Calculated properties

Crystal	Case	Theory	Remark	Mean adsorption energy per O atom (O taken from gaseous H2O minus H2, negative if exothermic) [eV]
layer of atomic O on the Ni-terminated δ-Ni2Si(100) surface	axes b < a < c, 9.6 O atoms/nm²	BEEF-vdW on rescaled rev-vdW-DF2 geometries	the same calculation in rev-vdW-DF2 missed its lab check on pure metals; the clean slab may be magnetic; metastable, as a structure with another adatom moved lies lower	0.20
layer of atomic O on the Si-terminated PtSi(011) surface	axes b < a < c, 10.1 O atoms/nm²	r²SCAN+rVV10 on rescaled rev-vdW-DF2 geometries	the same calculation in rev-vdW-DF2 missed its lab check on pure metals; metastable, as a structure with a displaced host atom lies over 1 eV lower	0.20
layer of atomic O on the Rh(111) surface	10.6 O atoms per nm²	BEEF-vdW on rescaled rev-vdW-DF2 geometries	the same calculation in rev-vdW-DF2 missed its lab check on pure metals	0.85
layer of atomic O on the Si-terminated NbSi2(10-12) surface	4.9 O atoms per nm²	BEEF-vdW on rescaled rev-vdW-DF2 geometries	the same calculation in rev-vdW-DF2 missed its lab check on pure metals	-1.31
layer of atomic O on the Al-terminated Al3Ta(110) surface	4.3 O atoms per nm²	BEEF-vdW on rescaled rev-vdW-DF2 geometries	the same calculation in rev-vdW-DF2 missed its lab check on pure metals	-1.65
layer of atomic O on the Al-terminated θ-CuAl2(001) surface	5.5 O atoms per nm²	RPBE on rescaled rev-vdW-DF2 geometries	the same calculation in rev-vdW-DF2 missed its lab check on pure metals	-1.89
a layer of atomic O on the Si-terminated tetragonal WSi2(112) surface	4.8 O atoms/nm²	r²SCAN+rVV10 on rescaled rev-vdW-DF2 geometries	the same calculation in rev-vdW-DF2 missed its lab check on pure metals	-1.23
layer of atomic O on the Al/Rh-terminated RhAl(110) surface	10.6 O atoms per nm²	BEEF-vdW on rescaled rev-vdW-DF2 geometries	the same calculation in rev-vdW-DF2 missed its lab check on pure metals; the layer reconstructs the surface, and other reconstructions may be lower	-0.52